Within a collision-limit estimate on CCSD(T)//PBE0-D3(BJ), the gas-phase reaction Al(GeH3)Cl2 → AlCl2 + GeH3 (remark: not checked against measurements) is found to have a log₁₀ of the upper-bound high-pressure-limit rate coefficient in s⁻¹ at 200 °C of -14.4, a log₁₀ of the upper-bound high-pressure-limit rate coefficient in s⁻¹ at 300 °C of -8.8 and a log₁₀ of the upper-bound high-pressure-limit rate coefficient in s⁻¹ at 400 °C of -4.9.
Within ωB97M-V//ωB97X-D3(BJ), the gas-phase dissociation La(OH)(OEt)2 → La(OH)(OEt) + OEt (remark: not checked against measurements; a structure keeps a stray imaginary mode) is found to have an energy required to break the bond at T = 0 K of 4.65 eV.
Within r2SCAN-D4/SMD//B3LYP-D4, the aqueous oxidation of the Ge-Si bond of GeH(SiH3)2-SiH3 (a cluster model of SiGe) by peracetic acid with HF (3 further explicit waters, etchant at 1 mol/L, its parts already together, one-step oxidation) (remark: this method missed its lab check) is found to have a Gibbs free energy of the reactant complex relative to the separated reactants at 25 °C of 27.7 kJ mol⁻¹, a G_TS − G_reactants (separated reactants) for forming Ge-O and Si-O, breaking Ge-Si and O-O and transferring 4 H, at 25 °C of 79.2 kJ mol⁻¹ and a relative Gibbs energy of the post-reaction complex (25 °C, separated reactants as zero) of -380.4 kJ mol⁻¹.
gaseous Co(acac)(C4H6)⁻ (quartet, anion of: (acetylacetonato)(butadiene)cobalt) was studied in B2GP-PLYP-D3(BJ)//ωB97X-D3(BJ) (remark: a ground state's spin is unsure), where its change in electronic energy from quartet to doublet equals 0.10 eV.